Within r2SCAN, Cr replacing Hf (CrHf) in monoclinic hafnium oxide [P2_1/c] (μ_tot(q = +2) = 2 μB, μ_tot(q = +1) = 1 μB) (remark: the same atoms are lower as another defect; the spin is unsure; one charge would lose its carrier to a band; such energies were too low in their lab check) is found to have an E_em for electron capture at q = +2 (vertical, if radiative) of 3.93 eV.